[r2SCAN+rVV10] HfO2 in the tetragonal P42/nmc structure with Ba replacing 3.12% of the cations, charge-balanced by vacancies on 1.56% of the O sites, coherent with the (111) plane of the polar phase at +3% biaxial strain, in its own most stable orientation, one SQS supercell (Hf31BaO63) (remark: the tetragonal cell is distorted, and is tetragonal only on average): effective coordination of Ba atoms = 8.1, mean Ba bond length = 2.651 Å, effective coordination of Hf atoms = 6.4, mean Hf bond length = 2.128 Å, effective coordination of O atoms = 3.2, mean O bond length = 2.131 Å